Calculated properties

a-InGaZnO<sub>4</sub>, In atom (neighbours O at 2.05, 2.08, 2.12, 2.13 and 2.45 Å; nearest metal Ga at 3.03 Å; 4.11 Å from the defect) at an O vacancy (charge +1; the missing O was bonded to 1 In and 3 Zn; nearest metals Zn at 2.0 Å, In at 2.1 Å, Zn at 2.2 Å, Zn at 2.5 Å and Zn at 3.4 Å); LAK on r²SCAN geometries (remark: not checked against measurements; a learned potential made the glass; it may ionize in a larger cell; the isotropic part lacks core polarization; this form is never the stable one in HSE06); isotropic ¹¹⁵In hyperfine coupling 108 MHz; principal ¹¹⁵In hyperfine value (smallest in size) 106 MHz; principal ¹¹⁵In hyperfine value (middle in size) 106 MHz; principal ¹¹⁵In hyperfine value (largest in size) 111 MHz